DFT results

| formula | space group | case | theory | energy relative to the unstrained cell [meV/atom] | mean in-plane stress, positive in tension [GPa] |
|---|---|---|---|---|---|
| cubic CdO2 | Pa-3 | -2.4% biaxial strain in the (110) plane | PET-OMAD-S (machine-learned potential) | 7.030 | -3.714 |
| Cs2GeP2 | Ibam | -1.2% (100) biaxial strain | r2SCAN+SOC | 1.769 | -0.688 |